{"compound": "a free-standing (101) film of 6 cation layers cut from tetragonal (P42/nmc) HfO2", "system": "indexed on a 3.6 × 3.6 × 5.2 Å cell, 1×2 cell, bare, doped with 2 Y for Hf and 1 O vacancy per 89 Å² cell, dopants in the second cation layer", "method": "LDA on r2SCAN+rVV10 geometries", "remark": "not checked against measurements; the doped film is only metastable", "energy of solution of cubic bixbyite Y2O3 with formation of monoclinic HfO2 [eV per Y]": -0.642, "ΔE_vac(doped) − ΔE_vac(undoped) with ΔE_vac taken as dopant-side face minus far face [eV]": -0.33}